rev-vdW-DF2 gives the conversion of adsorbed Rh(CH₂CHCH₂)₂ and adsorbed hydrogen into adsorbed Rh(CH₂CHCH₂) and adsorbed CH₃CHCH₂ on Rh(211) (remark: the saddle is only one stage's, and another may be higher; DFT didn't follow the whole path; an earlier saddle may be higher) a TS Rh···C distance (bond cleavage) of 2.72 Å, a forming C-H bond distance at the TS of 1.43 Å, an absolute value of the transition-state imaginary frequency, frozen slab of 757 cm-1, a net Bader charge of the adsorbate at the transition state of -0.25 e and a ZPE(TS) − ZPE(reactant state) of -0.02 eV. rev-vdW-DF2 predicts that the reaction Rh(C2H5)F3* → RhF3* + C2H5* on Al/Rh-terminated RhAl(110) has a TS Rh···C distance (bond cleavage) of 2.82 Å, an absolute value of the transition-state imaginary frequency, frozen slab of 148 cm-1, a net Bader charge of the adsorbate at the transition state of -2.01 e and a ZPE(TS) − ZPE(reactant state) of -0.07 eV.